Cu2CdSiS4 (Pmn21) by DD-r2SCANH → calculated widest gap near the Fermi level 2.526 eV, calculated gap between filled and empty levels 2.526 eV; vs experiment: band gap 2.45 eV (orthorhombic)
BaPdP (P213), neutral P interstitial, 24-atom cell, from the pure elements by PBEsol → formation energy 1.5 eV
Nb₄Pt₃Rh (No. 123) by HSE06 (remark: doubtful: it includes the strain energy of another functional's geometry) → formation energy -0.7 eV per atom
AsScY (No. 129), (100)-oriented surface, 6.1 Å thick by HSE06 → work function 3.5 eV
OS₂Sb₂ (No. 129) by HSE12 → calculated band gap 0.7 eV
C₂Ta₃Zn (No. 194), titanium on the tantalum site (Ti_Ta) (6-fold site), 1 of 24 replaced by r2SCAN → substitution energy -0.9 eV
Bi₃S₃Se (No. 11), (010)-oriented surface, 7.7 Å thick by rev-vdW-DF2 → electron affinity 4.2 eV
Ti5AlPb2 (I4/mcm), (101) surface, 6.9 Å film by r2SCAN → mean distance to the nearest neighbour 2.737 Å, distance between the film's outermost nuclei 5.914 Å, shortest distance between two atoms 2.643 Å
FeO₅PZn (No. 2) by PBEsol → largest spin moment on one atom 3.513 μB
Pt₂ScZn (No. 119) by SevenNet-0 (machine-learned potential) → elastic constant C44 26.67 GPa, Poisson's ratio (Hill average) 0.426, longitudinal speed of sound in a polycrystal 3.893 km/s, transverse speed of sound in a polycrystal 1.398 km/s, elastic Debye temperature 187.4 K
BaO₃Sn (No. 15) by r2SCAN → formation energy -2.4 eV per atom
Ge₆TaV₂ (No. 21) by PBEsol → elastic Debye temperature 475.9 K